DFT results

Q: What does HSE give for zinc at an interstitial site in rutile titanium(IV) oxide (remark: further charges may be stable)?
A: The FWHM at room temperature of the luminescence from hole capture by a centre of charge +1 is 0.65 eV.

Task: estimate the HSE result for tellurium-site fluorine in 2H-molybdenum(IV) telluride.
Answer: emission bandwidth at room temperature for electron capture by a center of charge +1 0.30 eV

Task: estimate the r2SCAN with HSE06 band edges result for hydrogen at an interstitial site in RTP (RTP).
Answer: FWHM at room temperature of the luminescence from hole capture by a centre of charge 0 0.56 eV

Task: estimate the HSE result for an oxygen-site vacancy in Y₃ScO₆ [R-3] (crystallographic site 18f, atomic coordinates (0.03, 0.21, 0.4)) (remark: further charges may be stable).
Answer: FWHM at room temperature of the luminescence from hole capture by a centre of charge +1 0.63 eV

Q: What does DD-RSH-CAM give for P vacancy in β-ZnP2 [P21/c] (site 4e at 0.38 0.57 0.72) (remark: further charges may be stable)?
A: The emission bandwidth at room temperature for electron capture by a center of charge +1 is 0.22 eV.

Q: What does r2SCAN with HSE06 band edges give for germanium-site aluminum in BGO (bismuth orthogermanate) (remark: further charges may be stable)?
A: The emission bandwidth at room temperature for electron capture by a center of charge 0 is 0.63 eV.

Q: What does r2SCAN with HSE06 band edges give for an oxygen interstitial in ordered Ga₀.₅Al₁.₅O₃ [R-3] (remark: further charges may be stable)?
A: The FWHM at room temperature of the luminescence from hole capture by a centre of charge -2 is 0.83 eV.

Task: estimate the r2SCAN with HSE06 band edges result for an arsenic-site vacancy in BeZnSn₂As₄ [I-4].
Answer: emission bandwidth at room temperature for electron capture by a center of charge 0 0.22 eV